Within MACE-MPA-0+D3(BJ) (machine-learned potential), PtS4Zr in P2/m (+4.5% [010]/[001] shear strain) is found to have an energy relative to the unstrained structure of 2.934 meV per atom and a shear stress τ of 1.025 GPa.
Ni3Cd3Te4 in Pm (-2.4% biaxial strain in the (010) plane, other dimensions held) was studied in PET-OMat-S (machine-learned potential), where its energy relative to the unstrained structure equals 6.662 meV per atom and its average in-plane stress (σxx + σyy)/2 (tensile > 0) equals -2.014 GPa.
Within LDA, ordered Mo0.5W0.5O3 in P4/mmm (+1% equibiaxial strain in (001)) is found to have an energy relative to the unstrained structure of 5.786 meV per atom and an average in-plane stress (σxx + σyy)/2 (tensile > 0) of 6.679 GPa.
Within PBEsol, t-zirconia (uniaxially strained by +3% along [110]) is found to have an energy relative to the unstrained structure of 12.47 meV per atom and a longitudinal stress in uniaxial tension (+) or compression (−) of 12.28 GPa.
ordered SnSe0.2Te0.8 in R-3m (+0.5% equibiaxial strain in (0001)) was studied in MACE-MPA-0 (machine-learned potential), where its energy relative to the unstrained structure equals 0.248 meV per atom and its average in-plane stress (σxx + σyy)/2 (tensile > 0) equals 0.252 GPa.
An ultrathin sheet of S4SnV (biaxially strained in plane by -0.75%) was studied in LDA (remark: doubtful), where its energy relative to the unstrained structure equals 1.241 meV per atom and its mean in-plane stress (σxx + σyy)/2 (negative in compression) equals -0.710 N/m.
Within bond-order (force field), CdTe3Zn2 in P3m1 (uniaxially strained by +2% along [1-100]) is found to have an energy relative to the unstrained structure of 1.572 meV per atom and a longitudinal stress in uniaxial tension (+) or compression (−) of 0.671 GPa.
Within PBE, TiWO5 in Pmn21 (+1.5% shear strain between [010] and [100]) is found to have an energy relative to the unstrained structure of 0.515 meV per atom and a shear stress τ of 0.813 GPa.